| Formula | Symmetry | Case | Functional | Result |
|---|---|---|---|---|
| LiBaGaP2 (100) | C2/m, monoclinic | 16.2-Å-thick slab | PET-OMAD-S+D3(BJ) (machine-learned potential) | surface energy γ 1.24 J/m² |
| AgSn2Bi | P2_1/m, monoclinic | - | hybrid DFT (HSE06) | electronic density of states near the Fermi level (within about 0.4 eV) 0.399 states/eV per atom |
| Y10In3Te3 | P-62m, hexagonal | neutral Te vacancy (VTe), periodic cell with 32 atoms | r2SCAN+SOC | electronic density of states near the Fermi level (within about 0.4 eV) 0.781 states/eV per atom |
| MgNiSi3 | I4mm, tetragonal | neutral Si vacancy (VSi) (5-fold site), 25-atom host supercell, chemical potentials taken from the elemental phases | MACE-MPA-0 (machine-learned potential) | E_form 0.97 eV |
| SnGe3Si6 | R3m | - | DFT (PBEsol) | cell length a 3.964 Å; c-axis length 48.72 Å |
| Fe6MnCo2 | R-3, rhombohedral | - | PBEsol+DMFT | largest paramagnetic-state d-shell local moment at long times 2.373 μB; maximum short-time (τ = 0) d-shell moment 2.923 μB |
| SrSbVO5 | P-1, triclinic | - | hybrid DFT (HSE06) | formation energy -2.43 eV/atom |
| NaBa3Ta2O9 | P-3m1, trigonal | neutral Ba vacancy (VBa) (site 2 of 2), periodic cell with 45 atoms | DFT (r2SCAN) | mean outward relaxation of the nearest neighbours around the defect 0.124 Å; maximum change in position of a host atom 0.171 Å |